Computed values

Q: What does r2SCAN+rVV10 give for the (001) surface of Sb8Se3S9 (P-1) (atoms: as cut)?
A: The semilocal ionisation energy is 5.40 eV and the semilocal electron affinity is 4.11 eV.

Task: estimate the r2SCAN+rVV10 result for triclinic SbTe2F6(001) (P-1).
Answer: surface energy 0.21 J/m²

Q: What does r2SCAN meta-GGA give for La12CoNi23Rh36 (P-6m2)?
A: The volume is 16.0 Å³ per atom.

Task: estimate the DFT (PBEsol) result for orthorhombic Ni2Ir (Cmcm).
Answer: net magnetic moment 0.00 μB per atom

Task: estimate the the study of adsorption in BEEF-vdW (on RPBE's structures) result for hexagonal Hf5ZnSb3(10-10) (P63/mcm).
Answer: spread of the adsorption energy of O over BEEF-vdW's ensemble 0.33 eV

Q: What does r2SCAN meta-GGA give for tetragonal Mn3Al(112) (I4/mmm)?
A: The adsorption energy of whole N2 in r2SCAN is -0.43 eV.

Task: estimate the r2SCAN meta-GGA result for orthorhombic HfTi2AlN(010) (Cmcm).
Answer: adsorption energy of whole H2O in r2SCAN -0.97 eV

Q: What does r2SCAN+rVV10 give for orthorhombic AgSbSe (Pnma)?
A: The net magnetic moment is 0.00 μB per atom.